Calculations on the gas-phase dissociative electron attachment e⁻ + SiH3(NHtBu) → SiH3⁻ + NHtBu with B2GP-PLYP-D3(BJ)//ωB97X-D3(BJ) (remark: not checked against measurements) yield a 0 K thermochemical limit for the reaction of 2.84 eV. Calculations on the gas-phase EI fragmentation pathway LuH2 + e⁻ → LuH + H⁺ + 2e⁻ with CCSD(T)//ωB97X-D3(BJ) (remark: not checked against measurements) yield a 0 K thermochemical limit for the reaction of 15.76 eV. Calculations on the gas-phase dissociative ionization e⁻ + InH2(tBu) → InH(tBu)⁺ + H + 2 e⁻ with CCSD(T)//ωB97X-D3(BJ) (remark: not checked against measurements) yield a 0 K thermochemical limit for the reaction of 8.96 eV. Calculations on the gas-phase dissociative electron attachment e⁻ + Ta(NtBu)(NEt2)3 → Ta(NEt2)3⁻ + NtBu with ωB97M-V//ωB97X-D3(BJ) (remark: not checked against measurements; the double hybrid and the other functionals disagree) yield a 0 K thermochemical limit for the reaction of 6.35 eV. Calculations on the dipolar dissociation (DD) channel e⁻ + TaF4(OH) → F⁻ + [TaF3(OH)]⁺ + e⁻ (gas phase) with B2GP-PLYP-D3(BJ)//ωB97X-D3(BJ) (remark: not checked against measurements) yield a 0 K thermochemical limit for the reaction of 9.62 eV. Calculations on the gas-phase dissociative ionization e⁻ + SiH2(OEt)2 → SiH(OEt)2⁺ + H + 2 e⁻ with CCSD(T)//ωB97X-D3(BJ) (remark: not checked against measurements) yield a 0 K thermochemical limit for the reaction of 10.21 eV. With r²SCAN-D4//ωB97X-D3(BJ), we obtain for the gas-phase dissociative ionization e⁻ + OCH3 → HCHO + H⁺ + 2 e⁻ (parent molecule: methoxy radical) (remark: not checked against measurements) a 0 K thermochemical limit for the reaction of 14.73 eV. Calculations on the gas-phase dissociative ionization e⁻ + RuMe(CO) → Ru(CO) + CH3⁺ + 2 e⁻ with B2GP-PLYP-D3(BJ)//ωB97X-D3(BJ) (remark: not checked against measurements) yield a 0 K thermochemical limit for the reaction of 12.09 eV.